1. Sc8PdIn3 (space group P63mc): r2SCAN electrons per atom (filled shells, In 5p) 2.9, band centre from the Fermi level (filled shells, In 5p) -2.06 eV
2. K2CeNpN4 (space group P2/m): r2SCAN electrons per atom (filled shells, Np 6d) 1.9, band centre from the valence band top (filled shells, Np 6d) -2.70 eV, electrons per atom (filled shells, Np 5f) 3.8, band centre from the valence band top (filled shells, Np 5f) -1.20 eV, electrons per atom (filled shells, N 2p) 3.8, band centre from the valence band top (filled shells, N 2p) -1.96 eV
3. RbCoIrCl6 (space group C2): r2SCAN+U+rVV10 electrons per atom (filled shells, Cl 3p) 5.5, band centre from the valence band top (filled shells, Cl 3p) -3.22 eV
4. Sc2RhGe2 (space group C2/m): r2SCAN electrons per atom (filled shells, Ge 4p) 3.1, band centre from the Fermi level (filled shells, Ge 4p) -3.24 eV
5. SrPd2Sb (space group R-3m): r2SCAN electrons per atom (filled shells, Pd 4d) 9.5, band centre from the Fermi level (filled shells, Pd 4d) -2.94 eV, electrons per atom (filled shells, Sb 5s) 1.6, band centre from the Fermi level (filled shells, Sb 5s) -9.99 eV, electrons per atom (filled shells, Sb 5p) 3.9, band centre from the Fermi level (filled shells, Sb 5p) -3.23 eV
6. Na4Np3ZrS8 (space group R-3m): r2SCAN electrons per atom (filled shells, Np 6d) 2.0, electrons per atom (filled shells, Np 5f) 4.2, band centre from the Fermi level (filled shells, Np 5f) -1.33 eV, electrons per atom (filled shells, Zr 4d) 2.7, electrons per atom (filled shells, S 3p) 4.8, band centre from the Fermi level (filled shells, S 3p) -4.14 eV
7. FeSn2 (space group Fm-3m): r2SCAN electrons per atom (filled shells, Fe 3d) 6.7, band centre from the Fermi level (filled shells, Fe 3d) -3.04 eV, electrons per atom (filled shells, Sn 5s) 1.5, band centre from the Fermi level (filled shells, Sn 5s) -7.80 eV, electrons per atom (filled shells, Sn 5p) 2.7, band centre from the Fermi level (filled shells, Sn 5p) -3.71 eV
8. SrW4O12 (space group Im-3m): r2SCAN+U electrons per atom (filled shells, W 5d) 3.2, band centre from the Fermi level (filled shells, W 5d) -6.20 eV, electrons per atom (filled shells, O 2p) 4.9, band centre from the Fermi level (filled shells, O 2p) -5.15 eV
9. NaCdZn2F7 (space group Imma): r2SCAN electrons per atom (filled shells, Cd 4d) 10, band centre from the valence band top (filled shells, Cd 4d) -6.24 eV, electrons per atom (filled shells, Zn 3d) 10, band centre from the valence band top (filled shells, Zn 3d) -3.19 eV, electrons per atom (filled shells, F 2p) 5.8, band centre from the valence band top (filled shells, F 2p) -3.10 eV
10. KZnNpO5 (space group C2/c): r2SCAN electrons per atom (filled shells, K 3p) 6.0, band centre from the valence band top (filled shells, K 3p) -11.19 eV, electrons per atom (filled shells, Zn 3d) 9.9, band centre from the valence band top (filled shells, Zn 3d) -4.74 eV, electrons per atom (filled shells, Np 6d) 1.7, band centre from the valence band top (filled shells, Np 6d) -3.35 eV
11. In15SnO24 (space group R-3): r2SCAN electrons per atom (filled shells, In 5s) 0.6, band centre from the Fermi level (filled shells, In 5s) -7.55 eV, electrons per atom (filled shells, In 5p) 0.7, band centre from the Fermi level (filled shells, In 5p) -5.83 eV, electrons per atom (filled shells, Sn 5s) 0.7, band centre from the Fermi level (filled shells, Sn 5s) -9.26 eV
12. Gd2Au5Al10Si2 (space group I4/mmm): r2SCAN electrons per atom (filled shells, Gd 5d) 2.2, band centre from the Fermi level (filled shells, Gd 5d) -2.78 eV, electrons per atom (filled shells, Gd 4f) 7.1, band centre from the Fermi level (filled shells, Gd 4f) -5.86 eV, electrons per atom (filled shells, Au 5d) 9.5, band centre from the Fermi level (filled shells, Au 5d) -6.37 eV
13. CuHgSI (space group Pna21): r2SCAN+rVV10 electrons per atom (filled shells, I 5p) 5.6, band centre from the valence band top (filled shells, I 5p) -2.84 eV
14. Y4SiSbTe2 (space group P2/m): r2SCAN+rVV10 electrons per atom (filled shells, Sb 5p) 3.9, band centre from the Fermi level (filled shells, Sb 5p) -2.86 eV, electrons per atom (filled shells, Te 5s) 1.6, band centre from the Fermi level (filled shells, Te 5s) -12.35 eV, electrons per atom (filled shells, Te 5p) 4.6, band centre from the Fermi level (filled shells, Te 5p) -4.00 eV
15. Pd3Au2Sn8 (space group Cmmm): r2SCAN electrons per atom (filled shells, Pd 4d) 9.4, band centre from the Fermi level (filled shells, Pd 4d) -3.46 eV, electrons per atom (filled shells, Au 5d) 9.6, band centre from the Fermi level (filled shells, Au 5d) -5.24 eV, electrons per atom (filled shells, Sn 5s) 1.6, band centre from the Fermi level (filled shells, Sn 5s) -7.08 eV
16. Ba4PN (space group P2/m): r2SCAN+rVV10 electrons per atom (filled shells, Ba 5p) 6.0, band centre from the Fermi level (filled shells, Ba 5p) -14.08 eV, electrons per atom (filled shells, P 3p) 4.8, band centre from the Fermi level (filled shells, P 3p) -1.98 eV, electrons per atom (filled shells, N 2p) 4.7, band centre from the Fermi level (filled shells, N 2p) -1.83 eV
17. Y12Ni6In (space group Im-3): r2SCAN electrons per atom (filled shells, Y 4d) 2.1, band centre from the Fermi level (filled shells, Y 4d) -1.53 eV, electrons per atom (filled shells, Ni 3d) 8.9, band centre from the Fermi level (filled shells, Ni 3d) -2.03 eV, electrons per atom (filled shells, In 5s) 1.2, band centre from the Fermi level (filled shells, In 5s) -5.53 eV
18. Ba2H3Cl (space group P-3m1): r2SCAN electrons per atom (filled shells, Ba 5p) 6.0, band centre from the valence band top (filled shells, Ba 5p) -12.69 eV, electrons per atom (filled shells, H 1s) 1.6, band centre from the valence band top (filled shells, H 1s) -1.96 eV, electrons per atom (filled shells, Cl 3p) 5.8, band centre from the valence band top (filled shells, Cl 3p) -4.37 eV
19. PtF4 (space group Cmce): r2SCAN+rVV10 electrons per atom (filled shells, Pt 5d) 7.4, band centre from the valence band top (filled shells, Pt 5d) -3.81 eV, electrons per atom (filled shells, F 2p) 5.5, band centre from the valence band top (filled shells, F 2p) -3.92 eV
20. TiW (space group I4/mmm): r2SCAN electrons per atom (filled shells, Ti 3d) 2.9, band centre from the Fermi level (filled shells, Ti 3d) -1.31 eV, electrons per atom (filled shells, W 5d) 5.1, band centre from the Fermi level (filled shells, W 5d) -2.13 eV
21. Ta3C2As (space group P63/mmc): r2SCAN electrons per atom (filled shells, Ta 5d) 3.9, electrons per atom (filled shells, C 2p) 3.4, band centre from the Fermi level (filled shells, C 2p) -5.15 eV, electrons per atom (filled shells, As 4s) 1.5, band centre from the Fermi level (filled shells, As 4s) -12.35 eV, electrons per atom (filled shells, As 4p) 3.6
22. NdSI (space group R-3m): r2SCAN+rVV10 electrons per atom (filled shells, Nd 5d) 1.8, electrons per atom (filled shells, S 3p) 4.7, band centre from the valence band top (filled shells, S 3p) -1.93 eV, electrons per atom (filled shells, I 5p) 5.3, band centre from the valence band top (filled shells, I 5p) -1.59 eV
23. Au8Zn2Sn (space group C2/m): r2SCAN electrons per atom (filled shells, Sn 5p) 2.9, band centre from the Fermi level (filled shells, Sn 5p) -4.11 eV
24. RhPd2Pt6 (space group C2/m): r2SCAN electrons per atom (filled shells, Rh 4d) 8.2, band centre from the Fermi level (filled shells, Rh 4d) -2.50 eV, electrons per atom (filled shells, Pd 4d) 9.2, band centre from the Fermi level (filled shells, Pd 4d) -2.86 eV, electrons per atom (filled shells, Pt 5d) 8.9, band centre from the Fermi level (filled shells, Pt 5d) -3.36 eV